Computed values

| crystal | space group | system | theory | remark | principal value of A(⁶⁹Ga) closest to zero [MHz] | intermediate-magnitude principal value of the ⁶⁹Ga hyperfine tensor [MHz] | ⁶⁹Ga A-tensor eigenvalue of largest magnitude [MHz] |
|---|---|---|---|---|---|---|---|
| GaN | - | manganese-hydrogen pair (Mn<sub>Ga</sub>–H<sub>i</sub>), charge 0, spin 5/2, about C3v symmetry, nucleus: Ga with 4 N at 1.90 to 1.96 Å, 3.28 Å from the atom with the most spin, mean of 6 alike | hybrid DFT (HSE06) | the isotropic part lacks core polarization | 13.0 | 13.6 | 15.8 |
| monoclinic Ga<sub>2</sub>O<sub>3</sub> | - | gallium-site titanium (Ti<sub>Ga</sub>), charge 0, spin 1/2, on the Ga site with 6 O at a mean 2.00 Å, about Cs symmetry, nucleus: Ga with 4 O at 1.82 to 1.86 Å, 3.32 Å from the atom with the most spin, mean of 2 alike | hybrid DFT (HSE06) | rough, as it's sensitive to the k-mesh; the isotropic part lacks core polarization | 41.0 | 41.6 | 45.4 |
| zinc-blende GaAs | F-43m | interstitial Ti, charge +1, spin 3/2, about Td symmetry, nucleus: Ga with 4 As at 2.45 to 2.46 Å, 8.39 Å from the atom with the most spin, mean of 24 alike | hybrid DFT (HSE06) | the isotropic part lacks core polarization | 1.47 | 1.50 | 1.78 |